First-principles data

rev-vdW-DF2 run on NaH2I [P21/m], free-standing 2D crystal, 2 layers thick finished: E_vac − E_VBM = 5.99 eV